tetragonal Ba$_{3}$Ga$_{2}$O$_{6}$ (I4/mmm, tetragonal) (at 20 GPa) was studied in GGA-PBEsol, where its orientationally averaged effective hole mass (harmonic average) equals 1.163 m_e.
Within r²SCAN, tetragonal FeRhPdMn (I-4m2, tetragonal) (remark: doubtful: it relaxed to a cell whose proportions differ from the given one's by over 8%) is found to have a magnetic moment per atom of 0.10 μB/atom.
Within SevenNet-l3i5 (machine-learned potential), tetragonal Sr$_{2}$RuZrO$_{6}$ (P4/mmm, tetragonal) is found to have a bulk modulus K of 161 GPa.
Within SOGGA11, orthorhombic Si$_{8}$C$_{2}$SnGe$_{5}$ (Fmm2, orthorhombic) is found to have a DOS near E$_{F}$ (about ±0.4 eV) of 0.170 states/eV per atom.
orthorhombic CaPd$_{6}$Bi (Cmmm, orthorhombic) (P4/mmm ordering) was studied in GGA-PBEsol, where its cell volume per atom equals 16.7 Å³/atom.
RbSiTe2 (I4/mcm) was studied in LAK, where its DOS near E$_{F}$ (about ±0.2 eV) equals 0.289 states/eV per atom.
Within r²SCAN, Ti3C (Pnma) is found to have a θ$_{D}$^el of 640.7 K.
Within HSE06, FrCrS2 (R-3m) (spins parallel) is found to have a largest local spin magnetic moment μ$_{spin}$ of 2.913 Bohr magnetons.
Within r²SCAN, Zr4TiMg5 (P4/mmm) (+2% biaxial strain in the (001) plane) is found to have a DOS near E$_{F}$ (about ±0.2 eV) of 0.623 states/eV per atom, an energy difference ΔE with respect to the unstrained lattice of 3.173 meV atom⁻¹ and a direction-averaged in-plane stress σ$_{ip}$ (positive for tension) of 1.250 GPa.
Within r²SCAN, cubic Y$_{2}$ZnIn (Fm-3m, cubic) is found to have a density of 6.009 g cm⁻³, a mean nearest-neighbour distance of 3.179 Å, a unit-cell parameter a of 7.342 Å and a minimum In–neighbor distance d$_{min}$ of 3.179 Å.
triclinic C$_{10}$H$_{10}$FeN$_{4}$O$_{10}$ (P-1, triclinic) (at 4.5 GPa) was studied in r²SCAN (remark: doubtful: the cells may be in different spin or electronic states, so their differences needn't come from the stated change), where its largest local spin magnetic moment μ$_{spin}$ equals 3.584 Bohr magnetons.
Within RPA@r²SCAN, cubic TiBi (Pm-3m, cubic) is found to have a formation enthalpy of -0.04 eV atom⁻¹.
Within MACE-MPA-0 (machine-learned potential), Co2Pd2GaSb (P-6m2) is found to have an elastic stiffness c44 of 28.64 GPa, a Poisson's ratio (Hill) of 0.376, a longitudinal wave speed c$_{L}$ in a polycrystal of 4.545 km/s, a v$_{t}$ (polycrystal) of 2.025 km/s and a θ$_{D}$^el of 279.6 K.
Within GGA-PBEsol, hexagonal FeCoSi (P6$_{3}$/mmc, hexagonal) is found to have an elastic stiffness c13 of 103.8 GPa, an elastic stiffness c33 of 386.5 GPa, an elastic stiffness c44 of 40.74 GPa, a largest local spin magnetic moment μ$_{spin}$ of 1.897 Bohr magnetons, a Poisson's ratio (Hill) of 0.355 and a longitudinal wave speed c$_{L}$ in a polycrystal of 6.495 km/s.
Within HSE06, monoclinic La$_{4}$Zr$_{3}$ScBi$_{2}$Sb$_{2}$ (C2, monoclinic) is found to have a DOS near E$_{F}$ (about ±0.4 eV) of 1.034 states/eV per atom.
Within rVV10, monoclinic C$_{10}$H$_{8}$N$_{2}$ (P2$_{1}$/c, monoclinic) (+2% [001] uniaxial strain) is found to have an effective mass of electrons of 4.35 m_e.
Within BEEF-vdW, monoclinic YVOSe$_{2}$ (C2/m, monoclinic) (magnetic ordering: ferromagnetic) is found to have a magnetic moment per atom of 0.40 μB/atom.
Within HSE06, tetragonal Na2UF8 (I4/mmm, #139) is found to have a unit-cell parameter a of 5.607 Å, a c of 10.49 Å, a density of 4.390 g cm⁻³ and a mean nearest-neighbour distance of 2.165 Å. Experiment gives it a = 5.27, c = 11.2 Å (single crystal, X-ray diffraction).
Within HSE06, rhombohedral BaLaPSe (R3m, rhombohedral) is found to have a cell volume per atom of 31.8 Å³/atom.
Within r²SCAN, VRuCoGa (F-43m) is found to have a formation enthalpy of -0.39 eV atom⁻¹.
tetragonal KGaSnS$_{4}$ (I-4, tetragonal) was studied in HSE06, where its formation enthalpy equals -0.81 eV atom⁻¹.
orthorhombic TaVO$_{5}$ (Pmc2$_{1}$, orthorhombic) (under biaxial strain of +3% in the (001) plane) was studied in GGA-PBEsol (remark: doubtful), where its ε$_{⊥}$ (normal to the (001) plane) equals -1.314 %.
Within HSE03, HfZr2CrC4 (P1) (P1 order) is found to have a magnetic moment per atom of 0.27 μB/atom.
Within PET-MAD-S 1.6 (machine-learned potential), tetragonal WPd$_{7}$ (I4/mmm, tetragonal) is found to have a bulk modulus K of 192 GPa.
Within PET-OMat-S (machine-learned potential), tetragonal IrAgNi$_{2}$Al$_{4}$ (I4mm, tetragonal) is found to have a bulk modulus K of 150 GPa.
trigonal ScGeIO$_{6}$ (P312, trigonal) was studied in r²SCAN (remark: doubtful: the cell's symmetry or starting geometry may have kept it from a lower structure), where its density equals 4.818 g cm⁻³ and its unit-cell parameter a equals 5.318 Å.
Within TPSS, NaAu3HfTe4 (P-43m) (+1.2% biaxial strain in the (001) plane) is found to have an orientationally averaged effective hole mass (harmonic average) of 0.341 m_e.
trigonal Sr$_{3}$NiBi$_{2}$O$_{9}$ (P-3m1, trigonal) was studied in r²SCAN, where its density equals 7.127 g cm⁻³, its mean nearest-neighbour distance equals 2.169 Å, its unit-cell parameter a equals 5.769 Å, its c equals 7.143 Å and its average distance from the Ni site to its 6 nearest neighbors equals 1.920 Å.
Within r²SCAN, monoclinic Pb$_{2}$Zn$_{2}$STe$_{3}$ (C2/m, monoclinic) is found to have an average distance from the Zn site to its 6 nearest neighbors of 2.827 Å.
tetragonal V$_{8}$Ta (I4/mmm, tetragonal) (under biaxial strain of +1.5% in the (001) plane) was studied in WC, where its DOS near E$_{F}$ (about ±0.2 eV) equals 1.635 states/eV per atom.
Within r²SCAN+D3(BJ), C6H12N2S4 (P-1) (remark: doubtful) is found to have an orientationally averaged effective hole mass (harmonic average) of 2.117 m_e.
Within SevenNet-0 (machine-learned potential), orthorhombic BaCu$_{2}$Ga$_{5}$ (Immm, orthorhombic) is found to have a minimum optical phonon frequency ω$_{min}$ at the Γ point (imaginary modes negative) of 46.58 cm^-1.